Calculated properties

gaseous GaMe(SMe), name: (methanethiolato)(methyl)gallium by binary-encounter-Bethe (BEB) theory on G0W0 levels//ωB97X-D3(BJ) (remark: not checked against measurements) -> electron-impact total ionization cross section (TICS) at 8 eV 0.0761 Å², electron-impact total ionization cross section (TICS) at 10 eV 0.604 Å², electron-impact total ionization cross section (TICS) at 12 eV 1.59 Å², electron-impact total ionization cross section (TICS) at 15 eV 3.32 Å², electron-impact total ionization cross section (TICS) at 20 eV 6.62 Å², electron-impact total ionization cross section (TICS) at 30 eV 10.8 Å²
wurtzite gallium(III) nitride (P6₃mc), B_Ga–Beᵢ center, charge state +2 by DFT-r2SCAN (remark: such values missed their lab check, which had only other elements) -> Ga 2p ΔBE (initial state, defective minus perfect crystal, 2-atom average at 2.9 Å from the defect center) 1.48 eV, Ga 2p ΔBE (initial state, defective minus perfect crystal, 2-atom average at 3.1 Å from the defect center) 1.06 eV, initial-state Ga 2p BE shift vs. pristine bulk (one atom, 3.2 Å from defect center) 0.91 eV, initial-state Ga 2p BE shift vs. pristine bulk (one atom, 3.5 Å from defect center) 0.92 eV, Ga 2p ΔBE (initial state, defective minus perfect crystal, 2-atom average at 3.6 Å from the defect center) 0.76 eV
MoO2Br2 adsorbed on Si-terminated tetragonal MoSi2(112) precovered with 8.1 Cl per nm², 1.24 nm² cell by rev-vdW-DF2 (remark: the surface itself rearranges; an adsorbed state may be short-lived; the layer has a lower arrangement that the search missed; may include a further rebuilding of the surface) -> adsorbate net charge from Bader charge analysis -0.63 e, Δφ on adsorption 0.05 eV, highest harmonic vibrational frequency of the adsorbate 997 1/cm
amorphous oxide of In and Ga in the atomic ratio 1:2, O atom (bonded to 1 In and 2 Ga; 3.79 Å from the defect) at interstitial H (charge -1; as a hydroxyl; nearest metals Ga at 2.5 Å, Ga at 2.6 Å, In at 2.9 Å, In at 3.1 Å and Ga at 3.3 Å) by LAK on r2SCAN geometries (remark: such values missed their lab check; a learned potential made the glass; it may ionize in a larger cell; metals trap two of the electrons, and in HSE06 such forms are almost never as stable as charge +1) -> C_Q (e²qQ/h) of ¹⁷O 4.00 MHz
amorphous SiO₂ surface at a coverage of 4.1 OH per nm², surface O atom (bonded to Si, and to Hf of the adsorbate; 0.7 Å below the adsorbate-free surface's top heavy atom) beside reacted Hf(OiPr)4 (split into C9H21HfO3 (on O) and C3H7O (on Si)), areal coverage of 0.34 per square nanometer by r2SCAN on r2SCAN+rVV10 geometries (remark: one small patch, and a learned potential made the glass; the surface is metastable, as it has a lower form; other products may be lower) -> atoms-in-molecules (AIM) charge on O in the ground state -1.51 e, net Bader charge of the core-ionized oxygen atom, core-hole charge included -0.85 e
bare InAs(110), surface In atom (bonded to 3 As, and to S of the adsorbate; 0.2 Å below the adsorbate-free surface's top heavy atom) beside the adsorbed product of the step H2S → SH* + H* (H2S dissociates at a bond to H), coverage 0.64 per nm² by r2SCAN on r2SCAN+rVV10 geometries (remark: the product may have lower forms) -> atoms-in-molecules (AIM) charge on In in the ground state 0.93 e, net Bader charge of the core-ionized indium atom, core-hole charge included 1.05 e
(Ca, Hf) co-substituted perovskite SrTiO₃ (4 Ca on Sr sites and 4 Hf on Ti sites per 8 formula units), single SQS, zero stress, space group P1 by r2SCAN+rVV10 (remark: not checked against measurements) -> mean Sr–X distance (X = bonded atom) 2.654 angstrom, minimum Sr bond distance d_min 2.435 angstrom, Sr-site ECoN 8.8, maximum Sr displacement from the ideal position 0.19 angstrom, mean Ca–X distance (X = bonded atom) 2.519 angstrom, minimum Ca bond distance d_min 2.314 angstrom
aqueous Sn-O scission with H₃PO₄ as the etching species (Sn(OH)₃-OSn(OH)₃ cluster for SnO₂), with 3 extra explicit water molecules and 1 M etchant, route where the new group first attaches to the metal by ωB97M-V/C-PCM//B3LYP-D4 (remark: this method missed its lab check; includes the metal's uptake of water; the metal may hold too few waters; forms with a further bridge, which can be much lower, were left out) -> G_rel of the reactant complex (RC) at 25 °C, with the infinitely separated reactants set to zero -76.9 kJ mol⁻¹, G_rel of the intermediate after coordination of a new non-water ligand to the metal and before bond cleavage (25 °C, reference: separated reactants) -127.0 kJ mol⁻¹, ΔG‡(TS2) with respect to the separated reactants for Sn–O bond scission at 25 °C -65.8 kJ mol⁻¹, Gibbs free energy of the product complex relative to the separated reactants at 25 °C -109.0 kJ mol⁻¹
polar orthorhombic (Pca21) Hf0.75Zr0.25O2 with Y on 12.5% of the cation sites and compensating vacancies on 3.12% of the O sites, stress-free, one quasi-random Hf21Zr7Y4O62 cell, uniform polarization reversal through the tetragonal structure by r2SCAN+rVV10 (remark: not checked against measurements) -> switching barrier E_b 35.1 meV per formula unit, total energy change on polarization reversal with the dopant configuration frozen 32.4 meV per formula unit, spontaneous polarisation along c, taken as half the switched charge 37.0 μC/cm2
H_i near the interface between amorphous SiO₂ and β-Ga₂O₃(2̄01), 1.6 Å deep in the amorphous SiO₂ measured from interface #2, number of bonds: 1 to O for charge +1 e, 1 to Ga for charge -1 e by HISS (remark: one site in one model; not converged with the cell's size; its depth differs with its charge; the same calculation in HSE06 missed its lab check) -> ε(+1/-1) − E_VBM(β-Ga₂O₃) 4.46 eV
amorphous In-Ga oxide (In:Ga = 2:1), O atom (bonded to 2 In and 1 Ga; 2.82 Å from the defect) at an O vacancy (charge +2; the missing O was bonded to 4 In; nearest metals In at 2.1 Å, In at 2.2 Å, In at 2.4 Å, In at 2.7 Å and In at 3.2 Å) by DFT-r2SCAN (remark: such values missed their lab check; a learned potential made the glass; the sign means little, as η is near 1) -> C_Q (e²qQ/h) of ¹⁷O -5.40 MHz, electric field gradient asymmetry parameter 0.95
nitrogen-deficient layered hexagonal GaN (no buckling allowed) with Mg at a cation fraction of 18.8% compensated by vacancies at 6.25% of the nitrogen positions, fully relaxed Ga₃₉Mg₉N₄₅ supercell, one special quasi-random structure by DFT-r2SCAN (remark: not checked against measurements; a structure wasn't relaxed in its final electronic state; a structure has almost no gap, so the k-mesh may be too coarse) -> ΔE vs. wurtzite (B4) 329.8 meV per formula unit